First-principles data

Calculations on TiPd3Al2 in P4/mmm with r²SCAN yield a Pd–Al nearest-neighbor distance of 2.59 Å and a Ti–Pd nearest-neighbor distance of 2.82 Å.
Calculations on triclinic C21H36O8 in P1 with r²SCAN+rVV10 yield an electron effective mass along a direction 3° from [100] of 3.4 m0.